Computed values

Compound; Space group; System; Method; Result
Ag2CdGeSe2Te2; Fmm2, No. 42; -; HSE12s; computed band gap 0.57 eV
GaAl2P3; I-4m2; -2% biaxial strain in the (001) plane; PBEsol+D3(BJ); volume 19.7 Å³ per atom
O4WY; Cmmm, No. 65; -2% (001) biaxial strain; PBEsol; lowest optical phonon at the zone centre (negative if imaginary) -56.34 cm⁻¹
F6LiTiTl; P312, No. 149; -; r2SCAN; "lattice constant a 5.214 Å; lattice constant c 6.027 Å; density 4.367 g/cm³; mean distance to the nearest neighbour 1.993 Å"